Computed values

Within DFT-LDA, Ti2Ni2GaBi (I-42d) is found to have a calculated energy gap of 0.5 eV. NiPd2Cd4 (I4/mmm) was studied in r2SCAN meta-GGA, where its calculated energy gap equals 0.0 eV. A (010)-oriented slab of TiNiCu2 (about 8 Å thick (on the ordered crystal's own axes), with Ag for the outermost Cu) was studied in HSE06 hybrid DFT, where its calculated energy gap equals 0.0 eV. The (101) surface of V5Cr4Zn (P4/mmm) (11.4 Å film) was studied in DFT-LDA, where its calculated energy gap equals 0.0 eV.